DFT results

[LAK with a full core hole on r²SCAN geometries] amorphous InGaZnO4 of low density (4.75 g/cm³), O atom (neighbours Zn at 1.82 Å (which has 3 O), In at 2.10 Å (5 O), In at 2.23 Å (5 O); 3.91 Å from the defect) at an O vacancy (charge 0; the missing O was bonded to 3 In and 1 Ga; nearest metals In at 2.0 Å, Ga at 2.0 Å, In at 2.2 Å, In at 2.5 Å and Zn at 3.5 Å) (remark: such values missed their lab check; a learned potential made the glass): O K-edge XAS onset shift vs. the same atom in the defect-free structure = -0.45 eV, O K-edge NEXAFS centroid shift referenced to the same atom without the defect = -0.10 eV